According to r²SCAN, Ag₂In₄Ni₂BiSb₃ (#5) has a mean Bi–neighbor distance (15 nearest neighbors) of 3.417 Å and a mean Sb–neighbor distance (15 nearest neighbors) of 3.350 Å.